DFT results

[GGA-PBEsol] RbPdF6 in R-3m, (11-20) facet, slab thickness = 3.9 Å: surface energy = 0.09 J/m2
[PET-MAD-S 1.6 (machine-learned potential)] TiTa2Mo6 in P-31m, (10-10) facet, slab thickness = 13.3 Å: surface energy = 2.92 J/m2
[GGA-PBEsol] Ru2PtGa3 in Cmmm, (0 1 0) facet, slab thickness = 12.7 Å: surface energy = 1.87 J/m2
[GGA-PBEsol] Ru2NiAl3 in P4/mmm, (110) surface, 8.4 Å film: surface energy = 2.32 J/m2
[r²SCAN] V3WRu2 in Cmmm, (0 1 0) facet, slab thickness = 12.7 Å: surface energy = 3.10 J/m2
[GGA-PBEsol] TiNiSi in P-62m, (10-10) facet, slab thickness = 15.7 Å: surface energy = 2.88 J/m2
[r²SCAN] Ag2InSe2S in Cc, (0 1 0) facet, slab thickness = 6.2 Å: surface energy = 0.44 J/m2
[HSE] Cu3Ge in Pm-3m, (311) surface, 5.5 Å film (remark: doubtful: it includes the strain energy of another functional's geometry): surface energy = 1.20 J/m2
[HSE12s] HgTl2SnI4 in C2/m, (010) surface, 11.6 Å film (remark: doubtful: it includes the strain energy of another functional's geometry): surface energy = 0.13 J/m2
[r²SCAN] mercuric sulfide (HgS) in Pmmn, (1 0 0) facet, slab thickness = 8.4 Å: surface energy = 0.22 J/m2
[SOGGA] MgHfZn2 in Fm-3m, (1 1 0) facet, slab thickness = 9.1 Å (remark: doubtful: it includes the strain energy of another functional's geometry): surface energy = 1.55 J/m2
[r²SCAN] lithium hexafluorophosphate (LiPF6) in Fm-3m, (1 1 0) facet, slab thickness = 12.9 Å: surface energy = 0.23 J/m2
[HSE] SrCo2Ga2 in I4/mmm, (1 0 0) facet, slab thickness = 6.2 Å (remark: doubtful: it includes the strain energy of another functional's geometry): surface energy = 0.33 J/m2
[MEAM (force field)] bcc vanadium, (0 0 1) facet, slab thickness = 8.9 Å: surface energy = 2.74 J/m2 [lab value: V (bcc, Im-3m): mean surface energy = 2.5 J/m²]
[r²SCAN] Hg3Zn2Te5 in Imm2, (010) surface, 11.2 Å film: surface energy = 0.17 J/m2
[DFT-LDA] YAgSnTe3 in P21/m, (0 0 1) facet, slab thickness = 9.4 Å (remark: doubtful: it includes the strain energy of another functional's geometry): surface energy = 0.45 J/m2
[r²SCAN+SOC] chalcopyrite Ga0.5Al0.5As, (1 1 0) facet, slab thickness = 10.0 Å (remark: doubtful: it includes the strain energy of another functional's geometry): surface energy = 0.80 J/m2
[TM] LaRu2Ge2 in I4/mmm, (1 0 0) facet, slab thickness = 4.3 Å (remark: doubtful: it includes the strain energy of another functional's geometry): surface energy = 1.97 J/m2
[PET-OMAD-S (machine-learned potential)] AgSn2Bi in P21/m, (1 0 0) facet, slab thickness = 7.9 Å: surface energy = 0.39 J/m2
[PET-OMat-S (machine-learned potential)] FeNiCu2 in P4mm, (110) surface, 3.5 Å film: surface energy = 1.98 J/m2
[SevenNet-0+D3(BJ) (machine-learned potential)] Ca4O3F2 in C2/m, (0 0 1) facet, slab thickness = 14.3 Å: surface energy = 0.57 J/m2
[r²SCAN] barium hexafluoronickelate(IV) (BaNiF6) in R-3m, (11-20) facet, slab thickness = 3.7 Å: surface energy = 0.33 J/m2
[SevenNet-l3i5 (machine-learned potential)] MgZr2 in C2/m, (10-11) facet, slab thickness = 8.2 Å: surface energy = 0.81 J/m2
[HISS+SOC] Sr2Bi2O2Te3 in C2/m, (0 1 0) facet, slab thickness = 4.2 Å (remark: doubtful: it includes the strain energy of another functional's geometry): surface energy = 0.32 J/m2
[r²SCAN] Ga2AlB2As5 in R3m, (11-20) facet, slab thickness = 3.7 Å: surface energy = 0.46 J/m2
[PET-MAD-S 1.6 (machine-learned potential)] CuClI in P-1, (0 1 0) facet, slab thickness = 11.7 Å: surface energy = 0.38 J/m2
[r²SCAN] Ru3Co2Ni in P3m1, (11-20) surface, 7.9 Å film (remark: doubtful): surface energy = 2.77 J/m2
[r²SCAN+SOC] LaZnAl in Pnma, (0 0 1) facet, slab thickness = 11.2 Å (remark: doubtful: it includes the strain energy of another functional's geometry): surface energy = 1.41 J/m2
[HSE] Li2BrI in I-42d, (110) surface, 6.4 Å film: surface energy = 0.15 J/m2
[optB86b-vdW] ZrNiSi in I4/mmm, (0 0 1) facet, slab thickness = 12.9 Å (remark: doubtful: it includes the strain energy of another functional's geometry): surface energy = 2.05 J/m2
[DFT-LDA] BaScAuSe3 in P21/m, (010) surface, 8.1 Å film (remark: doubtful: it includes the strain energy of another functional's geometry): surface energy = 0.59 J/m2
[GGA-PBEsol] MnPt3Sb8 in R-3, (0001) facet, slab thickness = 7.4 Å (remark: not the ground state): surface energy = 1.06 J/m2